formula, case, method, remark, segregation energy from the film's middle (negative if favorable) [eV per Nb]
"slab model of the orthorhombic Pca21 ZrO2 (100) surface (free-standing, 6 cation layers)", "polarization along c, 1×2 supercell of 51 Å², unpassivated, 1 Nb on Zr sites and 1 N on O sites, dopants at the surface cation layer", PBEsol on r2SCAN+rVV10 geometries, the same calculation in r2SCAN+rVV10 missed its lab check; the doped film is only metastable with the dopants in the middle, -0.668